First-principles data

| formula | space group | case | method | remark | result |
|---|---|---|---|---|---|
| MoS2 | - | recoiling S atom, 2H polytype, bonded to 3 Mo, 150-atom cell at 0 K, at r2SCAN+rVV10's lattice, kicked along [-0.18 -0.82 1 0.12], 50° from pointing at a bonded neighbour, on a line that passes 0.8 Å from the Mo atom 3.9 Å ahead, one trajectory after a recoil of 24.8 eV | r²SCAN molecular dynamics | - | kinetic energy of the struck atom (at 3.7 fs) 23.51 eV; kinetic energy of the struck atom (at 5.61 fs) 21.93 eV; kinetic energy of the struck atom (at 8.62 fs) 18.89 eV; kinetic energy of the struck atom (at 11.87 fs) 16.25 eV; kinetic energy of the struck atom (at 17.8 fs) 12.76 eV; kinetic energy of the struck atom (at 26.74 fs) 5.57 eV |
| AlAs | F-43m | primary knock-on aluminum atom, one simulation of a primary knock-on atom with 4 bonds to arsenic, 0 K cell of 144 atoms, launched with 9.09 eV roughly 3° off [-1-1-1] and 68° from head-on toward a bonded neighbor, launch line passing 2.1 Å from the arsenic atom 4.2 Å ahead | r²SCAN molecular dynamics | - | kinetic energy of the struck atom (at 36.08 fs) 3.69 eV; kinetic energy of the struck atom (at 54.34 fs) 1.56 eV; kinetic energy of the struck atom (at 83.95 fs) 0.61 eV; kinetic energy of the struck atom (at 122.91 fs) 0.57 eV; kinetic energy of the struck atom (at 181.35 fs) 0.19 eV; kinetic energy of the struck atom (at 273.87 fs) 0.04 eV |
| HfO2 | - | primary knock-on hafnium atom, baddeleyite, monoclinic angle β = 99°, a < b < c, 7 O nearest neighbours, 192-atom box at 0 K, PKA kicked along [-0.6 -0.44 1], 25° off the direction to a bonded neighbour, path passing 0.9 Å from the O atom 2.0 Å in front, single trajectory with a 17.2 eV PKA | r²SCAN molecular dynamics | may be off, as a trajectory didn't conserve energy well | kinetic energy of the struck atom (at 10.55 fs) 14.91 eV; kinetic energy of the struck atom (at 13.35 fs) 13.54 eV; kinetic energy of the struck atom (at 19.43 fs) 10.14 eV; kinetic energy of the struck atom (at 28.18 fs) 6.34 eV; kinetic energy of the struck atom (at 42.31 fs) 2.59 eV; kinetic energy of the struck atom (at 61.06 fs) 0.61 eV |